DFT results

orthorhombic Pca2_1 ZrO2 with Y and Si on 6.25% and 3.12% of the cation sites and compensating V_O on 1.56% of the O sites, at zero stress, single quasirandom Zr29Y2SiO63 supercell without domain walls, tensor axes: 1 long axis, 3 along P (P = 0 in fluorite)
functional: HSE06
remark: not checked against measurements; functionals disagree widely
d33: -0.3 pm/V
d33,f with in-plane substrate clamping, along c: -1.38 pm/V

polar orthorhombic (Pca21) ZrO2 with Tm on 12.5% of the cation sites and compensating vacancies on 3.12% of the O sites, stress-free, one quasi-random Zr28Tm4O62 cell, single domain, axis 1 the long one and 3 along the polarization as counted from fluorite
functional: HSE06
remark: not checked against measurements; the polar phase is strongly distorted; functionals disagree widely
d33: 1.1 pm/V
d33,f with in-plane substrate clamping, along c: 0.66 pm/V